Computed values

binary-encounter-Bethe (BEB) theory on G0W0 levels//ωB97X-D3(BJ) predicts that gaseous IrF2(OH) (name: difluoro(hydroxo)iridium) (remark: not checked against measurements) has a total electron-impact ionization cross section at 100 eV of 10.2 Å², a total electron-impact ionization cross section at 200 eV of 8.89 Å², a total electron-impact ionization cross section at 500 eV of 5.67 Å² and a total electron-impact ionization cross section at 1000 eV of 3.55 Å².
DD-PBE0 on HSE06 geometries predicts that the Y_La–Y_La complex in hexagonal La2O3 in P-3m1 (charge -1, spin 1/2, about C1 symmetry, nucleus: O with 1 Y at 2.27 Å and 3 La at 2.33 to 2.46 Å, 4.62 Å from the atom with the most spin) (remark: the defect's images may have set the spin's place) has an isotropic ¹⁷O hyperfine coupling a of -2.40 MHz, an axial ¹⁷O hyperfine coupling b (A∥ = a + 2b) of -3.33 MHz, a quadrupole coupling eQVzz/h of ¹⁷O of 0.92 MHz and a net spin on the atom (in its Voronoi cell) of 0.058 electrons.
HISS gives the Ge_Si–Mg_Si complex in 4H-SiC (hk configuration on Si sites, total magnetic moment 1 μ_B for q = -1 and 0 μ_B for q = -2) (remark: the pair isn't bound at some charges; such values missed their lab check) a vertical emission energy if radiative (electron capture at charge -1) of 1.70 eV, a vertical photoionization energy (electron release from charge -2) of 2.63 eV, a vertical emission energy if radiative (hole capture at charge -2) of 1.05 eV and a vertical photoionization energy (hole release from charge -1) of 1.98 eV.
PBEsol gives S segregated to the coincidence interface between Mo(110) and N-terminated wurtzite AlN(000-1) (1 solute per 0.84 nm², 6:5 surface unit cell match, twist angle 19.5°, AlN strain 1.4% and -0.6%) (remark: not checked against measurements; an idealized interface, with no sites tried inside the AlN) a segregation energy from a substitutional site in bulk Mo (negative if bound) (most stable site) of -2.16 eV.
RPBE//rev-vdW-DF2 gives SiH3SiH2* on Si-precovered Mo(321), 5.4 Si nm⁻² (1.11 nm² surface supercell) (remark: the same calculation in rev-vdW-DF2 missed its lab check on clean surfaces; a bond is so stretched that an adsorbate may be little more than its pieces) a formation energy (against SiH4(g) and H2(g)) of -1.87 eV.
RPBE gives interstitial F next to a vacancy of Cu in CuAl in C2/m (vacancy on the 2a Cu site, cell with β = 125°) (remark: not checked against measurements; a lower pair with a displaced host atom isn't counted) a formation energy relative to that of F's most stable site (extreme Cu-rich limit, where a native defect costs no energy) of 0.17 eV, a formation energy relative to that of F's most stable site (extreme Al-rich limit, where a native defect costs no energy) of 0.17 eV and a formation energy relative to that of F's most stable site (chemical potentials midway between their two extremes) of 0.17 eV.
transition-state theory on r²SCAN+rVV10 predicts that a lone Rh adatom at a square-microfaceted A step on Re(0001) (remark: this method missed its lab check on barriers) has a rate per path of hopping on the terrace (25 °C) of 1500 s⁻¹, a rate per path of hopping on the terrace (100 °C) of 110000 s⁻¹, a rate per path of hopping on the terrace (250 °C) of 1.5e+07 s⁻¹ and a rate per path of hopping on the terrace (400 °C) of 2.4e+08 s⁻¹.
LAK on r²SCAN geometries gives an O atom (bonded to 3 Ga; 2.87 Å from the defect) at an O vacancy holding one H (charge +1; as H on metal; the missing O was bonded to 3 Ga; nearest metals Ga at 1.9 Å, Ga at 2.0 Å, Ga at 2.1 Å, Ga at 3.0 Å and Ga at 3.5 Å) in amorphous oxide of Ga and Zn in the atomic ratio 5:1 (remark: such values missed their lab check; a learned potential made the glass) a quadrupole coupling C_Q of ¹⁷O of 3.81 MHz.
binary-encounter-Bethe (BEB) theory on G0W0 levels//ωB97X-D3(BJ) predicts that gaseous Te(NH2)2 (name: diamidotellurium) (remark: not checked against measurements) has a total electron-impact ionization cross section at 10 eV of 0.672 Å², a total electron-impact ionization cross section at 12 eV of 1.65 Å², a total electron-impact ionization cross section at 15 eV of 3.29 Å², a total electron-impact ionization cross section at 20 eV of 5.71 Å², a total electron-impact ionization cross section at 30 eV of 8.86 Å² and a total electron-impact ionization cross section at 50 eV of 11.0 Å².
ωB97M-V/SMD//B3LYP-D4 predicts that the first intermediate in Al–N bond rupture by aqueous HF2⁻ attack on an AlF2(H2O)–NHAl(OH)2(H2O) cluster representing AlN (3 further explicit waters, etchant at 1 mol/L, a path on which the metal first binds the new group; at this point: with the bond whole and a new group other than water on the metal) has a Al-N Wiberg bond order (bond to the leaving group) of 0.44, an intrinsic atomic orbital charge on the central Al of 1.57 e and an intrinsic atomic orbital charge on the leaving N of -1.06 e.
rev-vdW-DF2 predicts that Mg_4/SiO2(101) (α-cristobalite, 2.4 OSiMe3 nm⁻², 2.4 OH nm⁻²) (most stable cluster geometry obtained, surface reaction not included) (remark: the same calculation in r2SCAN+rVV10 missed its lab check; an atom lies within the surface; may include a change of the surface itself; includes the cost of raising sunken adatoms to the surface; includes a change of depth between the clusters) has an energy to detach one atom as an isolated adatom of 0.38 eV.
optB86b-vdW on r²SCAN geometries gives dissolved Sb in tetragonal IrO2 in P42/mnm (chemical-potential range limited by precipitation of the pure elements or by vacancies forming spontaneously, without other compounds as competing phases) (remark: not checked against measurements; this route is in doubt) an equilibrium activation energy of diffusion as an interstitial, from its most stable site (Ir-rich) of 6.73 eV and an equilibrium activation energy of diffusion as an interstitial, from its most stable site (O-rich) of 9.56 eV.
r²SCAN+rVV10 gives Hf0.5Zr0.5O2 in the polar orthorhombic Pca2_1 structure with N substituted on 3.12% and F on 3.12% of the anion sites (fully relaxed Hf16Zr16O60N2F2 supercell, one special quasi-random structure) an effective coordination number of N of 4.0, a mean bond length of N of 2.127 Å, an effective coordination number of F of 2.9 and a mean bond length of F of 2.242 Å.
HSE06 gives V_As+O near the interface of Al2O3 and As-terminated In0.5Ga0.5As(001) (1.1 Å deep in In0.5Ga0.5As, interface 1, top As-terminated In0.5Ga0.5As(001)/Al2O3 interface) (remark: one site in one model; includes a wider rearrangement of the stack; not checked against measurements) a binding energy (positive if bound) relative to a free O atom (charge -1 before and after) of 7.42 eV and a binding energy (positive if bound) relative to a free O atom (Fermi level at the CBM of In0.5Ga0.5As) of 6.46 eV.
G0W0@ωB97X-D3(BJ)//ωB97X-D3(BJ) predicts that gaseous MoH6 (name: molybdenum hexahydride) (remark: not checked against measurements) has a binding energy of occupied level 1 (counted from the highest, with levels of like energy grouped) of 10.7 eV, a binding energy of occupied level 2 (counted from the highest, with levels of like energy grouped) of 11.6 eV, a binding energy of occupied level 3 (counted from the highest, with levels of like energy grouped) of 12.0 eV and a binding energy of occupied level 4 (counted from the highest, with levels of like energy grouped) of 14.1 eV.
r²SCAN on HSE06 geometries predicts that Zn_i in zinc-blende SiGe in F-43m (an ordered alloy, charge +1, spin 1/2, about Td symmetry, nucleus: Si with 4 Ge at 2.41 to 2.47 Å and 1 Zn at 2.50 Å, 2.5 Å from the atom with the most spin, mean of 4 alike) (remark: the isotropic part lacks core polarization) has an isotropic ²⁹Si hyperfine coupling a of -53.5 MHz and an axial ²⁹Si hyperfine coupling b (A∥ = a + 2b) of 1.18 MHz.
B3LYP-D4/C-PCM with no outer waters predicts that [Cu(C6H4N3)2]− in water (linear, singlet, ligand bound by 2 ring N; ligand, in any protonation state: benzotriazole) has a highest harmonic wavenumber of 3201 cm-1.
PBEsol on HSE06 geometries predicts that the Cl_O–N_O complex in monoclinic ZrO2 in P21/c (charge -1, spin 1/2, on the O site with 4 Zr at a mean 2.21 Å and the O site with 3 Zr at a mean 2.09 Å, about C1 symmetry, nucleus: Zr with 6 O at 2.10 to 2.28 Å and 1 Cl at 2.42 Å, with the most spin) (remark: not checked against measurements) has a quadrupole coupling eQVzz/h of ⁹¹Zr of -21.1 MHz.
r2SCAN predicts that an In atom (bonded to 6 O; 3.23 Å from the defect) at interstitial H (charge +1; as a hydroxyl; nearest metals In at 2.5 Å, In at 2.6 Å, Ga at 2.9 Å, In at 3.2 Å and In at 3.5 Å) in amorphous InGaZnO4 with a low mass density of 5.53 g cm⁻³ (remark: not checked against measurements; a learned potential made the glass; without the cell's charged background, about 0.2 eV higher per unit of positive charge; with the core hole its sign may differ) has an initial-state In 1s binding-energy shift (relative to its element's mean in the defect-free film) of -0.04 eV and an initial-state In 1s binding-energy shift (relative to the same atom without the defect) of 0.08 eV.
optB88-vdW on rev-vdW-DF2 geometries predicts that an ordered monolayer of the thiol C8H18S (R-SH → RS* + ½ H2, R = octyl) on bare W2N(001) crystallizing in the tetragonal β-Mo2N type (2-molecule cell, 3.64 molecules/nm²) (remark: not checked against measurements; the uncoated surface has a lower, rebuilt form) has a reaction energy per molecule (from the uncoated surface and the gas, negative if favourable) of -3.04 eV.
r2SCAN predicts that oxygen vacancy near the interface of (0001)-oriented GaN with HfO2 (4.8 Å into the amorphous HfO2 from interface 1, the Ga face, (0001), of GaN against HfO2, total charge +1, reaction: H in the O vacancy → the vacancy + H on a nearby anion) (remark: one path at one site in one model; not checked against measurements) has a reaction energy (final less initial state) of 2.17 eV.
PBE0-D3(BJ)//ωB97X-D3(BJ) predicts that the bimolecular gas-phase exchange IrCl3 + SiH2Cl2 → IrHCl2 + SiHCl3 (remark: not checked against measurements; strong spin-orbit coupling is left out) has a transition-state enthalpy at 298 K (relative to the separated reactants, triplet path, step 2 of 2) of -85.9 kJ/mol.
HSE06 gives the C_B–C_B complex in h-BN (at the measured lattice, charge +1, spin 1/2, about C2v symmetry, nucleus: B with 3 N at 1.44 to 1.47 Å, 2.5 Å from the atom with the most spin, mean of 2 alike) (remark: in a test radical the isotropic part was over 25% off the all-electron value) a principal ¹¹B hyperfine value (smallest in size) of -0.69 MHz, a principal ¹¹B hyperfine value (middle in size) of 0.96 MHz, a principal ¹¹B hyperfine value (largest in size) of 4.23 MHz and a core-polarization part of the isotropic ¹¹B hyperfine coupling of -2.46 MHz.
r2SCAN gives an In atom (bonded to 5 O; to 6 O without the defect; 2.30 Å from the defect) at an O vacancy (charge +2; the missing O was bonded to 1 In and 2 Ga; nearest metals Ga at 2.2 Å, In at 2.3 Å, Ga at 2.7 Å, Ga at 2.9 Å and Ga at 3.3 Å) in amorphous oxide of In and Ga in the atomic ratio 1:5 (remark: such values missed their lab check, which had only other elements; a learned potential made the glass) a quadrupole coupling C_Q of ¹¹⁵In of 207 MHz and a field-gradient asymmetry η of 0.45.
RPBE gives In diffusion along the Σ7 (21-30)[0001] symmetric tilt grain boundary in hcp Ru (remark: the same calculation in r2SCAN missed its lab check) an energy of the substitutional In above the most stable state of In there of 0.00 eV, an energy of the pair of substitutional In and a vacancy on Ru sites above the most stable state of In there of 0.87 eV and an energy of the In interstitial or interstitialcy above the most stable state of In there of 1.00 eV.
r2SCAN predicts that a Si dangling bond with N_3 back-bonding and an added S, near the SiO2-on-Si3N4 interface (6.8 Å deep in a-Si3N4, measured from interface 1) (remark: one site in one model; a metastable level in HSE06; a lower structure may be missing; the passivant also bonds to other atoms; the same calculation in HSE06 missed its lab check) has a transition level above valence band of amorphous Si3N4 (-2/-3) of 2.03 eV.
r²SCAN+rVV10 predicts that the reaction AsH2* → AsH* + H* (decomposition of an adsorbed fragment; the group's H moves to a surface P atom that is three or more bonds from its site) at two bonded surface atoms (In-AsH2 and P-H) on otherwise unpassivated InP(110) surface (surface cell area 1.47 nm²) (remark: this method missed its lab check on barriers) has an activation barrier of 1.15 eV and a reverse barrier of 0.57 eV.
HSE06 gives Se-decorated O vacancy near the interface of amorphous Al2O3 on amorphous InGaZnO4 (0.2 Å deep in a-InGaZnO4, measured from interface 1) (remark: one site in one model; shallow levels aren't counted; the passivant doesn't stay bonded at the defect; includes a wider rearrangement of the stack; a more oxidized form may be more stable; its depth differs with its charge) a stable charge with the Fermi level at the VBM of amorphous InGaZnO4 of 6 e and a stable charge with the Fermi level at the CBM of amorphous InGaZnO4 of 0.00 e.
r²SCAN with semicore states gives an O atom (bonded to 2 Ga and 1 Zn at 1.84 to 1.90 Å) in a-InGaZnO (In:Ga:Zn = 2:3:1) (no defects, quench #5) (remark: such values missed their lab check; a learned potential made the glass) a quadrupole coupling C_Q of ¹⁷O of 5.52 MHz.
LC-ωPBE-D3(BJ)/SMD//B3LYP-D4 with no outer waters predicts that the aqueous conversion of [Sn(C2H4NO2)2(OH)2] (distorted octahedral, singlet, ligand bound by 2 amine N and 2 carboxyl O) to [Sn(C2H4NO2)(C2H5NO2)(OH)3] (octahedral, singlet, ligand bound by 1 amine N and 2 carboxyl O, protonated at amine N) (balanced by liquid water; ligand, in any protonation state: glycinate) (remark: not checked against measurements) has a standard Gibbs energy change at 25 °C of 30.7 kJ/mol.
HSE06 predicts that a near-interface V_O–F complex for SiO2 on Si0.75Ge0.25(110) pseudomorphically strained to Si (0.3 Å deep in a-SiO2, measured from interface 1) (remark: one site in one model; this method missed its lab check) has an isotropic Si-29 hyperfine coupling of the atom with the most spin (charge state 0) of -156.9 MHz.
r²SCAN+rVV10 gives the reaction Si-O + HBr → Si-Br + H-O of one molecule with one Si-O bond in amorphous Hf2Si2O5N2 (at one 1.6 Å bond picked for a low transition state and for a low product, with the attacked Si bonded to 3 O and 1 N, and the leaving O to 1 Si and 1 Hf at an angle of 137° to the bond, with the molecule beside it, before it reacts) (remark: a learned potential made the glass; other bonds change too) a Bader charge of the attacked Si of 3.18 e, a Bader charge of the leaving O of -1.48 e, a Bader charge of the molecule's Br of -0.18 e and a Bader charge of the transferred H of 0.23 e.